DFT results

At the PBEsol ΔSCF on r2SCAN+rVV10 geometries level, a Cl atom (bonded to 2 Hf of the surface) of reacted SiMeCl3 (split into CH3Cl2Si (on Hf and O) and Cl (on Hf)) on clean monoclinic HfO2(-111) surface (coverage 0.76 × 10¹⁴ cm⁻²) (remark: not checked against measurements; other products may be lower) shows a core-level Cl 2p3/2 binding-energy shift (relative to Cl bonded to Si in gaseous SiMeCl3) of -2.62 eV.